DFT results

AlN [P6₃mc, hexagonal], lattice N atom given an initial recoil energy, one trajectory in a 192-atom wurtzite supercell at 0 K, primary knock-on atom bound to 4 Al and given 117 eV of kinetic energy, impulse approx. 3° from [0001̄] and 3° from aiming at a bonded neighbour, launch line offset 0.1 Å from the Al atom 1.9 Å ahead / r²SCAN molecular dynamics / number of vacant Al sites left 1 / number of vacant N sites left 0.00 / number of atoms left out of place (interstitial, shifted or on another element's site) 2 / number of atoms that took a like atom's site 1 / final distance of the struck atom from its site 0.5 Å